Computed values

Task: estimate the r2SCAN result for an extra Bi atom in amorphous WSi2 (relaxed from the largest voids, mean over sites) (remark: not checked against measurements; a learned potential made the glass).
Answer: solution energy (against bulk Bi) 2.61 eV

Task: estimate the PBEsol on r2SCAN geometries result for Cr on Si's site in MoSi2 [I4/mmm] (rich limits set by the pure elements or spontaneous vacancies, ignoring other compounds) (remark: not checked against measurements; may not be converged with the cell's size).
Answer: solution energy (Mo-rich, Cr from bulk Cr) 1.87 eV and solution energy (Si-rich, Cr from bulk Cr) 2.77 eV

Q: What does r2SCAN give for an extra Ru atom in amorphous Y2O3 (charge 0, mean over cells' lowest sites) (remark: not checked against measurements; a learned potential made the glass; the glass settled further in some cells)?
A: The solution energy (against bulk Ru) is 3.15 eV and the solution energy (against a free Ru atom) is -3.13 eV.

Task: estimate the optB86b-vdW on r2SCAN geometries result for Ta on Si's site in ZrSi2 [Cmcm] (the lowest of the inequivalent sites) (remark: not checked against measurements).
Answer: solution energy (against bulk Ta and bulk Si) 1.71 eV